Calculated properties

Formula, Space group, Theory, Result
Ca3AgGa2, "P4/mmm, no. 123", r2SCAN meta-GGA, bulk modulus 42 GPa
EuZn2PN4, I-42m, r2SCAN meta-GGA, volume 11.6 Å³ per atom
Zr12ZnIn3, P4/mmm, r2SCAN meta-GGA, states at the Fermi level per eV per atom of its element (Zr 4d) 0.98; states at the Fermi level per eV per atom of its element (Zn 3d) 0.018; states at the Fermi level per eV per atom of its element (In 5s) 0.015; states at the Fermi level per eV per atom of its element (In 5p) 0.18
Sc2MgRh3, "P-3m1, no. 164", r2SCAN meta-GGA, nearest neighbours (Sc–Rh) 2.66 Å; nearest neighbours (Mg–Rh) 2.71 Å